Calculated properties

PBEsol on HSE06 geometries run on monoclinic zirconia [P2₁/c, No. 14], N_O, charge 0, spin 1/2, on the O site with 3 Zr at a mean 2.09 Å, about C1 symmetry, nucleus: Zr with 6 O at 2.04 to 2.27 Å and 1 N at 2.20 Å, 2.2 Å from the atom with the most spin (remark: this charge is never the stable one; the isotropic part is numerically unsure by about 3 MHz; the isotropic part lacks core polarization) finished: a_iso(⁹¹Zr) = 7.71 MHz
PBEsol on HSE06 geometries run on HfZrO4 [Pc], C on O's site, polar orthorhombic phase, Hf and Zr in alternate (001) planes, charge -1, spin 1/2, on the O site with 2 Hf and 2 Zr at a mean 2.19 Å, about C1 symmetry, nucleus: Zr with 6 O at 2.04 to 2.32 Å and 1 C at 2.19 Å, 2.19 Å from the atom with the most spin (remark: this charge is never the stable one; the isotropic part is numerically unsure by about 3 MHz; the isotropic part lacks core polarization) finished: a_iso(⁹¹Zr) = -33.2 MHz